Task: estimate the HISS result for H at an interstitial site in low-density amorphous InGaZnO4, ρ = 5.53 g cm⁻³ (simulation cell of 168 atoms, sample ID 2) (remark: a learned potential made the glass; the activation energy is too high, to judge by measurements).
Answer: long-range migration barrier from the lowest-energy site, charge state +1 1.48 eV